Simulation summary

formula  system  theory  remark  result
BCl3 adsorbed on Si(100)-(2×1) with one NH2 and one H per dimer, all NH2 on the same side of the row  molecularly adsorbed at 0.85 per nm²  r²SCAN+rVV10  -  minimum B-N distance between adsorbate B and surface N 1.58 Å; d_min(H···Cl) for N-H···Cl hydrogen bonds donated by the surface 2.46 Å; largest Δd(B-Cl) on adsorption 0.116 Å
BH3(ads) on β-Si3N4(0001), surface termination 6.0 NH2/nm² + 6.0 NH/nm²  molecularly adsorbed at 0.67 per nm²  r²SCAN+rVV10  -  minimum B-N distance between adsorbate B and surface N 1.63 Å; largest Δd(B-H) on adsorption 0.028 Å
BCl3 on θ-TaN(0001) with a full NH layer in place of the next N layer  molecularly adsorbed at 1.12 per nm²  r²SCAN+rVV10  an idealized termination; a bond of the surface opens  minimum B-N distance between adsorbate B and surface N 1.49 Å; d_min(H···Cl) for N-H···Cl hydrogen bonds donated by the surface 1.99 Å; largest Δd(B-Cl) on adsorption 0.235 Å